Calculated properties

Compound	Space group	Method	Formation energy [eV/atom]
BaZnAsF	P4/nmm	r²SCAN	-2.12
NdTl	No. 221	r²SCAN	-0.51
Ca4Pt5Au3	No. 10	r²SCAN	-0.89
HgIr2S4	No. 227	r²SCAN	-0.47
Mn5Nb2O12	No. 148	PBE+U	-2.34
KAuTe2	No. 12	HSEsol	-0.47
AgAuTe4	P2/c	r²SCAN	-0.09
Rb3GdF6	I4/m	r²SCAN	-3.49
TiTaNi4	P4/mmm	r²SCAN	-0.35
NaAuF2	No. 166	HSE06	-1.78
SrIr3Cu2	P6/mmm	r²SCAN	-0.13
MnCo2B	No. 62	r²SCAN	-0.27